First-principles data

Q: What does PET-MAD (a learned potential) give for a (10-11) ruthenium grain boundary with one C atom in interstitial void 2 and one substituted on the loosely packed Ru site per 3-fold supercell?
A: The grain boundary segregation energy per defect is 0.0592 eV, the grain boundary energy is 0.446 J m⁻² and the GB excess volume is 0.444 Å.

Q: What does PET-MAD (a learned potential) give for a Σ5(310) grain boundary in Cu with C in hole 1 and C for its tight atom, in a 2-fold cell?
A: The grain boundary segregation energy per defect is -0.213 eV, the grain boundary energy is 0.78 J m⁻² and the GB excess volume is 0.533 Å.

Task: estimate the r2SCAN (on a learned potential's structure, mesh ang: 32) result for a Σ5(210) grain boundary in Cu with S for its tight atom.
Answer: grain boundary segregation energy per defect -1.22 eV and grain boundary energy -0.367 J m⁻²